r2SCAN predicts that neutral O(i) in AgIrRu6 (P4/mmm, #123) (32-atom supercell, elemental reference states) has a formation energy of -0.14 eV.
HSE06 gives neutral V(Se) (site 2 of 4) in Mo4SSe4Te3 (Cm, #8) (24-atom supercell, elemental reference states) (remark: doubtful: it includes the strain energy of another functional's geometry) a formation energy of 3.43 eV.
r2SCAN predicts that a neutral Sn-on-Ca antisite in Ca2Zn3Ga4Sn (P-4m2) (30-atom cell, from the pure elements) has a formation energy of 2.75 eV.
HSE06 predicts that neutral P(As) (site 3 of 3) in In4PAs3 (Pm, #6) (32-atom supercell, elemental reference states) (remark: doubtful: it includes the strain energy of another functional's geometry) has a formation energy of 0.06 eV.